G0W0@r2SCAN + r2SCAN relaxation energies run on sapphire (aluminum(III) oxide), Sb(Al) center (remark: a charge may not be stable; an unsure finite-size correction; the host's gap may be too narrow; not converged with the cell's size; not checked against measurements) finished: ε(2−/4−) − Ev = 8.79 eV
HSE06 hybrid DFT run on wurtzite aluminium nitride, Ge(Al) center, ground-state configuration in each charge state (remark: not checked against measurements) finished: ε(+/−) − Ev = 4.78 eV, pressure coefficient of the (+1/-1) charge transition level with respect to the valence band edge = 27 meV/GPa, pressure coefficient of the energy separation from the (+1/-1) level up to the CBM = 17 meV/GPa
r2SCAN with HSE06 band edges run on alpha-TeO2 [P41212], P on Te's site (remark: a charge may not be stable; the host's gap may be too narrow; the carriers probably lie mostly on the host's atoms; this method missed its lab check) finished: ε(+/0) − Ev = 2.29 eV, Ec − ε(+/0) = 1.88 eV, ε(0/−) − Ev = 2.46 eV, Ec − ε(0/−) = 1.70 eV
HSE06 hybrid DFT run on ordered Sc0.125Al0.875N [Cm], Ru(Al) center, ordered alloy, Wyckoff position 2a, coordinated by 4 N at an average distance of 1.91 Å (remark: less sure for a partly filled d or f shell; the host's gap may be too narrow) finished: ε(−/2−) − Ev = 3.93 eV, Ec − ε(−/2−) = 1.45 eV
r2SCAN meta-GGA run on interstitial La in amorphous SiOCN containing 11% H, most stable site in each amorphous cell, cell-averaged (remark: not checked against measurements; the glass is a bond-switching model; charge or spin leaves the guest in some cells) finished: ε(+/0) − Ev = 3.16 eV
DD-RSH-CAM run on α-gallium sesquioxide [R-3c], Ni(Ga) center (remark: less sure for a partly filled d or f shell; the carriers may be the host's own; a charge may not be stable; the host's gap may be too wide; this method missed its lab check) finished: ε(3+/2+) − Ev = 0.97 eV, Ec − ε(3+/2+) = 4.93 eV, ε(2+/0) − Ev = 1.33 eV, Ec − ε(2+/0) = 4.57 eV
dielectric-dependent range-separated hybrid r2SCAN run on Ta on Mo's site beside O on S's site in free-standing monolayer 2H-MoS2 (remark: such values missed their lab check) finished: ε(+/0) − Ev = 0.12 eV, Ec − ε(+/0) = 2.64 eV, CTL (+1/0) w.r.t. vacuum = -6.54 eV, ε(0/−) − Ev = 1.08 eV, Ec − ε(0/−) = 1.67 eV, CTL (0/-1) w.r.t. vacuum = -5.58 eV
HSE06 hybrid DFT run on Dy2O3 [Ia-3], B on O's site (remark: a charge may not be stable; the host's gap may be too narrow; 4f levels left out) finished: ε(−/3−) − Ev = 5.38 eV, Ec − ε(−/3−) = 0.09 eV